an O vacancy with added 2 H near the interface of amorphous Al2O3 on amorphous InGaZnO4, 6.4 Å into the amorphous InGaZnO4 from interface 1
functional: hybrid DFT (HSE06)
remark: one site in one model; the defect moves or rebonds away from this site; a lower structure may be missing; the passivant doesn't stay bonded at the defect; its depth differs with its charge; includes a wider rearrangement of the stack; not checked against measurements
binding energy (positive if bound) relative to 2 separate atoms of interstitial H 4.7 Å into the amorphous InGaZnO4 (Fermi level at the VBM of amorphous InGaZnO4): -1.53 eV
binding energy (positive if bound) relative to 2 separate atoms of interstitial H 4.7 Å into the amorphous InGaZnO4 (Fermi level at mid-gap of amorphous InGaZnO4): -1.53 eV